Computed values

Q: What does HSE06 give for Ag2CrO2 in No. 164 (spins parallel)?
A: The calculated bandgap is 0.00 eV.

Task: estimate the DD-RSH-CAM result for NaSrSbCl6 in P312 (on the lattice of NaCaSbCl6).
Answer: calculated bandgap 5.31 eV

Q: What does LDA give for C38H40Cl6N6O2S2 in P-1 (remark: doubtful: the cell isn't fully relaxed)?
A: The electron effective mass is 0.83 m_e.

Q: What does r2SCAN give for rhombohedral CuLaO3 (+1% biaxial strain in the (0001) plane)?
A: The electronic DOS in a window of about ±0.2 eV centered on the Fermi energy is 0.259 states/eV per atom, the energy difference ΔE with respect to the unstrained lattice is 1.848 meV per atom and the mean in-plane normal stress in the tension-positive convention is 2.774 GPa.

Q: What does PBEsol give for FeNiPt in No. 38?
A: The calculated bandgap is 0.00 eV.

Q: What does HSE06 give for AlGaTe3 in No. 25?
A: The volumetric mass density is 4.899 g/cm^3, the nearest-neighbor distance averaged over all atoms is 2.596 Å, the lattice parameter a is 4.187 Å, the lattice parameter b is 12.68 Å, the c is 6.125 Å and the mean radius of the first coordination shell around the tellurium site is 2.640 Å.

Task: estimate the LDA result for CO2 in Pa-3 (remark: doubtful: the pseudopotential, basis or grid may have caused an error).
Answer: electron effective mass 5.35 m_e

Q: What does PBEsol give for Co2Ga3 in No. 116?
A: The enthalpy of formation is -0.18 eV/atom.